DFT results

According to r²SCAN on a learned potential's geometries, a single F atom inserted into amorphous Ti35Si22N43 (avg. across cells) (remark: a learned potential made the glass) has a mean hop length along the easiest endless path of 1.8 Å.
According to HSE06 on r²SCAN geometries, an O atom (bonded to 2 In and 2 Zn; 3.48 Å from the defect) at an O vacancy holding one H (charge +1; as H on metal; the missing O was bonded to 1 In, 2 Ga and 1 Zn; nearest metals Ga at 2.0 Å, Ga at 2.0 Å, Zn at 2.1 Å, In at 2.4 Å and Zn at 3.7 Å) in amorphous InGaZnO4 of low density (5.24 g/cm³) (remark: such values missed their lab check; a learned potential made the glass; the structure isn't a minimum in HSE06) has a quadrupole coupling C_Q of ¹⁷O of -3.81 MHz.
At the transition-state theory on rev-vdW-DF2//r²SCAN+rVV10 level, tetrakis(dimethylamido)hafnium adsorbed on a full inhibitor layer of methanethiol (bound by MeSH → CH3S* + ½ H2; 8.1 per nm²), less one molecule per cell, on bare W(110) surface (1.48 nm² supercell, gas pressure 10 Pa) (remark: not checked against measurements; the reference layer relaxed to a lower form; with estimated vibrations) shows a log10 of the equilibrium fractional coverage by the intact molecule, ignoring reactions (250 °C) of -9.7.
According to B3LYP-D4/C-PCM, the intermediate in the aqueous cleavage of the Si-H bond of SiH(SiH3)2-H (a cluster model of silicon) by HF2⁻ (1 further explicit water, etchant at 1 mol/L, associative path; at this point: adduct) has a Si-H distance (bond to the leaving group) of 1.490 Å, a Si-F distance (new bond) of 2.003 Å and an angle between the new bond and the bond to the leaving group of 84 degrees.
According to HSE, chlorine on the oxygen site complexed with an oxygen vacancy in alpha-alumina (R-3c, #167) (lowest-energy structure taken separately for each charge) (remark: the pair may not be bound; its two charges lie on unlike sites or axes; not checked against measurements) has a transition level above valence band (+2/+1) of 3.55 eV, a pressure coefficient of the transition level's height above the valence band (+2/+1) of -20 meV/GPa and a pressure coefficient of the transition level's depth below the conduction band (+2/+1) of 71 meV/GPa.
According to harmonic transition-state theory on r²SCAN+rVV10//rev-vdW-DF2, Ni–ring bond cleavage in Ni(cyclo[CCHCHCHCH])(CH2CHCH2)* yielding Ni(CH2CHCH2)* and cyclo[CCHCHCHCH]* on an Al/Ni-terminated NiAl(110) slab (remark: the same calculation in rev-vdW-DF2 missed its lab check on barriers) has a log10 of the forward rate constant in s⁻¹ (200 °C) of 5.2, a log10 of the forward rate constant in s⁻¹ (300 °C) of 6.7, a log10 of the forward rate constant in s⁻¹ (400 °C) of 7.7 and a log10 of the backward rate constant in s⁻¹ (300 °C, per site at unit coverages) of 9.1.
At the r²SCAN level, wurtzite GaN doped with 41.7% Sc on the cation sites ((0001) epitaxial film, -3% biaxial strain, alloy modeled by one Ga28Sc20N48 SQS, polarization reversal of 48 formula units along the lowest path found without constraints) (remark: not checked against measurements) shows a switching barrier of 77.4 meV per formula unit.
At the RPBE on rescaled PBEsol geometries level, copper as a solute on the (0001) face of ruthenium (Ru) (P6_3/mmc, #194) (A step (close-packed, square microfacet) of the unreconstructed stepped (01-19) surface, 10.5 Å mean terrace width, A/B steps alternating, 1 Cu every 8.1 Å along the step) (remark: not checked against measurements) shows a binding energy to the step (from its best terrace site to its best step site, positive if it gathers at steps) of 0.35 eV, a change in the step energy per length (on moving the Cu from the terrace to the step) of -43 meV/Å, a log10 of the ratio of its best step site's occupancy to its best terrace site's (dilute Boltzmann estimate at 25 °C) of 6.0, a log10 of the ratio of its best step site's occupancy to its best terrace site's (dilute Boltzmann estimate at 200 °C) of 3.8 and a log10 of the ratio of its best step site's occupancy to its best terrace site's (dilute Boltzmann estimate at 400 °C) of 2.6.
At the HISS + one-dimensional multiphonon theory with HSE06 coupling level, platinum on a lattice site complexed with zinc on a lattice site in diamond cubic silicon (spin state with total moment 0 μB for defect charge 0 and 1 μB for defect charge -1) (remark: from an extrapolated curve; such values missed their lab check badly, and real capture can be far faster) shows a direct multiphonon capture cross-section at 300 K (electron capture at charge 0) of 4.5e-16 cm².
At the LAK on r²SCAN geometries level, an O atom (neighbours Ga at 1.87 Å (which has 5 O), Ga at 1.95 Å (5 O), In at 2.11 Å (3 O); 3.83 Å from the defect) at an O vacancy holding one H (charge 0; as H on metal; the missing O was bonded to 1 In and 3 Ga; nearest metals Ga at 2.1 Å, In at 2.1 Å, Ga at 2.3 Å, Ga at 2.4 Å and Ga at 3.3 Å) in amorphous In-Ga oxide (In:Ga = 1:2) (remark: a learned potential made the glass; this form is never the stable one in HSE06) shows a net s spin on the atom (in its PAW sphere) of 0.005 electrons and a net p spin on the atom (in its PAW sphere) of 0.052 electrons.
At the HSE06 on r²SCAN+rVV10 geometries level, a free-standing (101) slab of polar orthorhombic (Pca21) ZrO2 with 8 cation layers (P along c, 1 F⁻ added to the P+ surface and 1 H⁺ to the P− surface per 37 Å²) (remark: not checked against measurements; sensitive to the arrangement of H; the k-mesh can miss a band edge) shows an ionisation energy (polarization's positive face) of 7.53 eV, an ionisation energy (polarization's negative face) of 6.78 eV, an electron affinity (polarization's positive face) of 2.37 eV, an electron affinity (polarization's negative face) of 1.62 eV and a calculated band gap (counting any surface states) of 5.16 eV.
According to r²SCAN+rVV10, Cd on B's site in free-standing monolayer h-BN (remark: such values missed their lab check) has a transition level above valence band (+1/0) of -0.22 eV, a transition level relative to the vacuum level (+1/0) of -6.27 eV, a transition level above valence band (0/-1) of 1.89 eV and a transition level relative to the vacuum level (0/-1) of -4.15 eV.
At the scalar-relativistic r²SCAN level, a pair of neutral Ar and Fe atoms in vacuum (most stable electronic state found) shows a highest occupied orbital energy (3 Å apart) of -4.21 eV.
At the rev-vdW-DF2 on r²SCAN+rVV10 geometries level, one Pd atom on free-standing pristine monolayer 1H-MoS2, at 6% biaxial tension (remark: the same calculation in r2SCAN+rVV10 missed its lab check) shows a binding energy (at its deepest site, against the free atom, positive if bound) of 2.68 eV and an energy relative to the free atom (at the transition state for passing through) of -0.31 eV.
At the PBE0-D3(BJ)//ωB97X-D3(BJ) level, the process TiH3(g) + e⁻ → TiH2⁺(g, rearranged) + H(g) + 2e⁻ (remark: not checked against measurements) shows a thermochemical threshold energy at 0 K of 9.26 eV.
According to rev-vdW-DF2, the band of the Si-O stretch of OH bonded to Si (mixed with the motion of the slab's own bonds; bend of OH bonded to Si; 2 modes per cell) at the reacting site after the step O-H* + SiH2I2 → O-SiH2I* + HI on OH-terminated α-cristobalite SiO2(101) with 4.9 single Si-OH groups per nm² (cell covering 1.6 square nanometres) (remark: such values missed their lab check in r2SCAN+rVV10; the product may have lower forms) has a harmonic wavenumber (intensity-weighted mean) of 922 cm-1.
At the scalar-relativistic r²SCAN level, a pair of neutral Zn and Tc atoms in vacuum (lowest electronic state found, interaction energy divided by the bare nuclear Coulomb repulsion) (remark: not checked against measurements; r2SCAN's free Tc atom has a configuration that isn't the lowest in CCSD(T)) shows a screening function (1.6 Å apart) of 0.000801, a screening function (1.8 Å apart) of 0.000328, a screening function (2 Å apart) of 0.000108, a screening function (2.2 Å apart) of -1.84e-05 and a screening function (2.4 Å apart) of -7.58e-05.
At the r²SCAN+rVV10 level, a freestanding (-111)-oriented monoclinic HfO2 (P21/c) thin film with a thickness of 6 cation layers (bare, defects per 44 Å²: 1 Mg on Hf and 1 V_O, dopant position: cation layer 2 (surface = 1)) (remark: this method missed its lab check) shows a segregation energy from the film's middle (negative if favorable) of -0.312 eV per Mg.
At the CCSD(T)//ωB97X-D3(BJ) level, the gas-phase dissociative electron attachment e⁻ + CH3CHF → C2H3F + H⁻ (parent molecule: 1-fluoroethyl radical) (remark: not checked against measurements) shows a thermochemical threshold energy at 0 K of 0.78 eV.
At the HSE level, C15 MgCu2 (remark: not checked against measurements) shows a ballistic conductance per area (across the (001) plane) of 0.961 ×10¹⁵ S/m², a ballistic conductance per area (across the (110) plane) of 0.990 ×10¹⁵ S/m², a ballistic conductance per area (across the (111) plane) of 0.937 ×10¹⁵ S/m² and a ballistic conductance per area (mean over all planes) of 0.970 ×10¹⁵ S/m².
According to GGA-PBEsol, O at the coincidence interface of Ru(0001) with O-terminated α-quartz SiO2(0001) (Γ = 1/0.82 atoms/nm², 13:4 interface supercell, twisted by 13.9°, SiO2 lattice strained -0.9% and -0.9%) (remark: the same calculation in r2SCAN missed its lab check; an idealized interface, with no sites tried inside the SiO2; the fracture surfaces are metastable; the bare oxygen-rich face may have a lower form) has a Rice-Wang change in the work of separation per solute atom (negative if embrittling) (solute on the Ru fracture surface) of -0.85 eV.
According to B2GP-PLYP-D3(BJ)//ωB97X-D3(BJ), gaseous NiCp (name: (cyclopentadienyl)nickel) (remark: not checked against measurements; a ground state's spin is unsure) has an adiabatic electron affinity of 0.70 eV and an anion vertical detachment energy of 0.84 eV.
According to r²SCAN+rVV10 on rescaled rev-vdW-DF2 geometries, one S atom filling a single Nb vacancy 3.3 Å beneath the Si-terminated (10-12) facet of NbSi2 (S shifts off the site during geometry optimization) (remark: the same calculation in rev-vdW-DF2 missed its lab check on pure metals; metastable, as a structure with a displaced host atom lies lower) has a substitution energy (S taken from gaseous H2S minus H2, Nb returned to solid Nb) of 3.99 eV and a segregation energy (from the like site 4.1 Å deep, negative if this site is favored) of -0.38 eV.
At the r²SCAN-D4/SMD//B3LYP-D4 level, SiH(SiH3)2-SiH3 + H2O (aqueous Si–Si cleavage assisted by H2NCH2CH2NH2, Si cluster model) (extra explicit waters: 3, etchant: 1 M, mechanism: associative) (remark: this method missed its lab check) shows a Gibbs energy barrier at 25 °C (largest rise from the reactants or any minimum reached first) of 70.8 kJ/mol and a log10 of the Eyring rate per bond in s⁻¹ (25 °C, 1 mol/L of etchant) of 0.4.
According to r²SCAN+rVV10, CF3C2H4SH adsorbed on OH-terminated amorphous HfO2 (6.7 OH nm⁻²) (cell footprint 1.19 nm²) (remark: one patch of a glass that a learned potential made) has a change in the cell's dipole moment on adsorption (positive if its positive end points outward) of 0.16 e Å, a zero-point correction to the adsorption energy of 0.05 eV and a harmonic entropy of adsorption (250 °C, 1 bar) of -203 J/(mol K).
At the r²SCAN+rVV10 level, the reaction C (second layer) + Si (top layer) → C (top layer) + Si (second layer) (direct exchange between the top two layers; the two bonded atoms swap places directly, with no adatom or vacancy to help) on Cl-terminated Si(001)-(2×1) under −1.5% in-plane strain (cell cross-section 2.29 nm² parallel to the surface) (remark: not checked against measurements) shows a reaction energy of 1.43 eV.
According to r²SCAN on r²SCAN+rVV10 geometries, the reaction Si-O + HF → Si-F + H-O of one molecule with one Si-O bond in porous OSG (SiCOH) with CH3/Si = 2/3 (Si27C18O45H54 cell) (a single typical 1.62 Å bond between the attacked Si (bound to 3 O, 1 C) and the leaving O (bound to 2 Si, bond angle 139°)) (remark: not checked against measurements; the glass is a bond-switching model) has an energy of the molecule beside the bond before it reacts (relative to the free gas and the empty glass) of -0.41 eV.
At the RPBE on rescaled r²SCAN geometries level, a suspended (111)-oriented film, 0.23 nm in thickness, of aluminum (Al) (Fm-3m, #225) (1 monolayer) shows a density of states at the Fermi level of 0.632 states/(eV atom).
According to ωB97M-V//ωB97X-D3(BJ), the gas-phase dissociation GaMe2(SH)⁻ → GaMe(SH)⁻ + CH3 (remark: not checked against measurements) has a dissociation energy at 0 K of 1.68 eV.
At the DD-RSH-CAM level, Ge on Hf's site in HfZrO4 (Cmmm) shows a distance from the Ge atom to its nearest neighbour, O (charge -2) of 2.18 Å and a displacement of the Ge atom from the lattice site (charge -2) of 0.03 Å.
At the GGA-PBEsol level, wurtzite Al0.67Sc0.33N with Ga on 8.33% of the cation sites ((0001) film at 0% biaxial strain, one quasi-random Al28Sc16Ga4N48 cell, single domain) (remark: not checked against measurements) shows an elastic constant C11 of 293 GPa, an elastic constant C12 of 148 GPa, an elastic constant C13 of 131 GPa, an elastic constant C33 of 189 GPa and an elastic constant C44 of 93 GPa.
At the r²SCAN+rVV10 level, sphalerite-structure AlN:(Ca,V) with 16.7 at.% Ca and 8.33 at.% V relative to all cations (fully relaxed, single Al36Ca8V4N48 SQS) (remark: not checked against measurements; a structure has almost no gap, so the k-mesh may be too coarse) shows an energy relative to the wurtzite phase of 110.1 meV per formula unit.